DFT results

When tetragonal Zn2LaMg2 [I4/mmm] is calculated with HISS+SOC, the lowest zone-center optical phonon frequency (negative if imaginary) is 94.34 cm-1.